DFT results

N_O in coesite (silicon dioxide) (site 8f at 0.21 0.46 0.98) was studied in r2SCAN with HSE06 band edges, where its E_ZPL (electron capture, initial charge 0) equals 4.12 eV, its Franck-Condon shift dFC for capture of an electron by a center of charge 0 equals 1.33 eV, its mean phonon energy ħω for electron capture at q = 0 equals 100 meV, its lower-bound estimate of the Huang–Rhys parameter S for electron trapping in charge state 0 equals 13.3, its classical barrier for electron capture by multiphonon emission at a center of charge 0 equals 1.47 eV and its PL peak position for radiative electron capture by the 0 charge state equals 2.79 eV.
the (110) monoclinic BaZn₂ surface [No. 15] (top layer Ba, then Zn) was studied in r2SCAN, where its E_surf equals 0.42 J/m^2.
Cl_O in triclinic C₂H₈NNaO₆P₂ [No. 2] (site 2i at 0.24 0.47 0.63, in equilibrium with the phases into which the crystal would decompose) was studied in r2SCAN+rVV10 with HSE06 band edges, where its formation energy (EF = Eg/2) equals 1.84 eV.
V_Mg in tetragonal ordered Mg₀.₅Zn₀.₅Te [No. 115] was studied in r2SCAN+rVV10 with HSE06 band edges (remark: further charges may be stable), where its unpaired electron number in the q = 0 state equals 0.00, its unpaired electron number in the q = -1 state equals 1 and its unpaired electron number in the q = -2 state equals 0.00.
Sn_Bi in monoclinic Ba₂LaBiO₆ [No. 12] was studied in r2SCAN with HSE06 band edges, where its unpaired electron number in the q = +1 state equals 0.00, its unpaired electron number in the q = 0 state equals 1 and its unpaired electron number in the q = -1 state equals 0.00.
V_K in triclinic K₄SnO₄ (potassium orthostannate) [No. 2] (site 2i at 0.26 0.91 0.33) was studied in r2SCAN with HSE06 band edges (remark: further charges may be stable), where its (0/-1) charge transition level above the VBM equals 1.50 eV and its (0/-1) charge transition level below the CBM equals 2.50 eV.
Within r2SCAN with HSE06 band edges, Ga vacancy in BaCaGa4O8 [Imm2] (in the growth that favours it most) is found to have a formation energy E_f of the defect with charge -3 for a Fermi level at the top of the valence band of 13.49 eV.
Within r2SCAN, rock-salt titanium monocarbide is found to have a nearest-neighbour Ti–C distance of 2.16 Å.
Within r2SCAN, the (10-14) rhombohedral Ni₂Fe₃Sn(PO₄)₆ surface [No. 146] (top layer 2 O, then Fe₂O₂ and, on the other side, top layer 2 O, then FeSnO₂) is found to have an average surface energy of the two slab faces of 0.61 J/m^2 and a mean surface stress (fxx + fyy)/2 (tension positive) of 1.4 N/m.
Within r2SCAN+rVV10, a (0001)-oriented surface of trigonal HfMo₂O₈ (hafnium molybdate) [No. 164] (top layer O, then Mo, from the bulk band edges) is found to have an ionization energy of 9.18 eV.
Within r2SCAN, the (01-12) α-aluminium arsenate surface (top layer O, then O) is found to have an E_surf of 0.83 J/m^2.
Within HSE06, the (001) orthorhombic CaFe₄O₆ surface [No. 63] (top layer CaO, then O, from the bulk band edges) is found to have a CBM depth below vacuum of 1.60 eV.
Within HSE06, Se_Te in pyrite-type magnesium ditelluride [No. 205] is found to have a (0/-1) charge transition level above the VBM of 1.62 eV, a (0/-1) charge transition level below the CBM of 0.20 eV, a (-1/-2) charge transition level above the VBM of 1.76 eV and a (-1/-2) charge transition level below the CBM of 0.06 eV.
Within r2SCAN with HSE06 band edges, Sn_Zn in kesterite copper zinc tin sulfide (remark: further charges may be stable) is found to have a (+2/+1) charge transition level above the VBM of 0.62 eV, a (+2/+1) charge transition level below the CBM of 0.68 eV, a (+1/0) charge transition level above the VBM of 0.89 eV and a (+1/0) charge transition level below the CBM of 0.42 eV.
the (0001) hexagonal Mg₅Pd₂ surface [No. 194] (top layer 3 Mg, then Mg₃Pd₄) was studied in r2SCAN, where its workfunction equals 3.32 eV.
Within HSE06, the (0001) surface of beta-Ge3N4 [P63/m] (ending in Ge3N4 over Ge3N4, from the bulk band edges) is found to have a CBM depth below vacuum of 3.14 eV.
Within r2SCAN, a chemically disordered alloy of Pt₀.₅Pd₀.₅Ge [No. 62] is found to have a mean atomic volume of 16.3 A^3/atom.
Within r2SCAN, the (001) tetragonal Th₂N₂Te surface [No. 139] (top layer half a layer of Te, then Th) is found to have a Δz of surface Te (positive away from the slab center) of -0.28 Å.
V_Ga in epsilon-gallium(II) selenide (site 2g at 0 0 0.08) was studied in r2SCAN+rVV10 with HSE06 band edges (remark: further charges may be stable), where its photoluminescence linewidth at 300 K for recombination of a valence-band hole with the defect in charge state -2 equals 0.31 eV.
The (11-20) surface of Y6FeSb2 [P-62m] (ending in 2 Y over FeSb2 and, on the other side, ending in Y over 2 Y) was studied in r2SCAN+rVV10, where its average surface energy of the two slab faces equals 1.08 J/m^2 and its mean surface stress (fxx + fyy)/2 (tension positive) equals 1.0 N/m.
the (0001) trigonal Bi₄SnTe₇ surface [No. 164] (top layer Te, then Bi, Te and Sn, from the bulk band edges) was studied in HSE06, where its CBM depth below vacuum equals 4.36 eV.
Interstitial H in YVO4 [Cmcm] was studied in r2SCAN with HSE06 band edges, where its photoluminescence linewidth at 300 K for recombination of a valence-band hole with the defect in charge state 0 equals 0.76 eV.
Within r2SCAN, a (100)-oriented surface of tetragonal V₅Si₃ (pentavanadium trisilicide) [No. 140] (top layer V, then Si) is found to have an E_surf of 2.75 J/m^2.
Within r2SCAN with HSE06 band edges, Zn_Mg in tetragonal Mg₂CdZnS₄ [No. 121] (in the growth that favours it most) is found to have a formation energy (EF = Eg/2) of 0.02 eV.
P_S in orthorhombic Ag₃AsS₄ (silver thioarsenate) [No. 31] (site 4b at 0.23 0.66 0.58, in the growth that favours it most) was studied in r2SCAN with HSE06 band edges (remark: further charges may be stable), where its formation energy (EF = Eg/2) equals 2.59 eV.
V_Sr in orthorhombic KSrF₃ [No. 59] was studied in r2SCAN with HSE06 band edges (remark: By its imaginary polar vibration the perfect crystal would distort at 0 K, and these numbers are for the undistorted form), where its (0/-1) charge transition level above the VBM equals 1.37 eV, its (0/-1) charge transition level below the CBM equals 6.86 eV, its (-1/-2) charge transition level above the VBM equals 1.64 eV and its (-1/-2) charge transition level below the CBM equals 6.59 eV.
V_F⁰ in orthorhombic MnAlF₅ [No. 63] (site 8f at 0 0.17 0.12, F-rich) was studied in r2SCAN+U, where its formation enthalpy equals 6.65 eV.
Within r2SCAN+rVV10 with HSE06 band edges, As_Te in monoclinic Nb₂SiTe₄ [No. 14] (site 4e at 0.38 0.52 0.62) is found to have an unpaired electron number in the q = 0 state of 1 and an unpaired electron number in the q = -1 state of 0.00.
Within CCSD(T) embedded in RPA+, V_F⁰ (on the site with bonds of Y 2.29, Y 2.30, Y 2.50 Å) in YF₃ (yttrium trifluoride) (orthorhombic, q = 0, unpaired electrons: 1) (remark: not checked against measurements) is found to have a formation energy relative to ½ F₂(g) of 7.27 eV.
O_P in monoclinic Sr₃Al₂P₄ [No. 15] (site 8f at 0.16 0.08 0.58, in the growth that favours it most) was studied in r2SCAN with HSE06 band edges, where its formation energy E_f of the defect with charge +1 for a Fermi level at the top of the valence band equals 0.07 eV, its formation energy E_f of the defect with charge 0 for a Fermi level at the top of the valence band equals 1.82 eV and its formation energy E_f of the defect with charge -1 for a Fermi level at the top of the valence band equals 3.56 eV.
the (001) tetragonal BaPr₂MnS₅ surface [No. 140] (top layer half a layer of S, then Pr₂S, from the bulk band edges) was studied in r2SCAN (remark: 4f levels left out), where its CBM depth below vacuum equals 4.67 eV.
Within HSE06, a (100)-oriented surface of orthorhombic BaSO₄ (barium sulfate) [No. 62] (top layer BaO, then 3 O, from the bulk band edges) is found to have a CBM depth below vacuum of -1.49 eV.